compound  system  functional  remark  transition-state energy relative to the gas-phase reactant [eV]
H₂O(ads) → OH(ads) + H(ads) on Ru(0001) with 0.6 nm⁻² of preadsorbed para-cymene  1.59 nm² cell, cymene: p-cymene  RPBE//rev-vdW-DF2  any barrier to entering the layer is left out  0.65